{"formula": "Co1 Ni1 Rh8", "sg": "P2/m", "xc": "DFT (r2SCAN)", "remark": "doubtful", "highest zone-center phonon frequency of the computed cell [1/cm]": 266.2, "enthalpy of mixing ΔH_mix from the R-3m end members Rh4Co and Rh4Ni [meV/atom]": -4.415}
{"formula": "Pd1 Zr2", "sg": "C2/m", "xc": "PET-OMat-S (machine-learned potential)", "highest zone-center phonon frequency of the computed cell [1/cm]": 212.5}